1. (110)-oriented Al₂InNi₃ surface (P4/mmm), slab thickness = 6.2 Å: PET-OMat-S (machine-learned potential) surface energy 1.25 J/m2
2. cubic V₂ZrO₇ (Pa3̄), rhenium dopant on a zirconium site (Re_{Zr}), site fraction 1/4: DFT (PBEsol) calculated widest gap near the Fermi level 1.970 eV, calculated gap between filled and empty levels 0.000 eV; vs experiment: undoped V2ZrO7 (Pa-3): optical gap = 2.05 eV (ceramic, 298 K, UV-vis absorption)